| formula | symmetry | functional | remark | result |
|---|---|---|---|---|
| In3Al2NAs4 | Imm2 | r2SCAN+rVV10 | - | electronic density of states near the Fermi level (within about 0.2 eV) 0.017 states/eV per atom |
| TaScO2 | R3m, no. 160 | HSE06 hybrid DFT | doubtful: it includes the strain energy of another functional's geometry | E_f -2.0 eV per atom |
| Ag2CsF3 | Immm, no. 71 | r2SCAN meta-GGA | - | atomic volume 19 Å³ per atom |
| Ti2WO6 | C2, no. 5 | r2SCAN meta-GGA | doubtful | atomic volume 21 Å³ per atom |